r2SCAN run on Li₃AlO₃ (lithium aluminum oxide) (C222₁, no. 20), (110) face finished: ionization energy = 4.6 eV
r2SCAN run on Pt₆Sb (platinum antimonide) (P6₃/m, no. 176) finished: density = 19.10 g/cm^3, signed distance to the hull of all other phases (positive above) = 87 meV/atom, cohesive energy (E_coh) = 5.30 eV atom⁻¹, Fermi-level density of states = 0.90 per eV per atom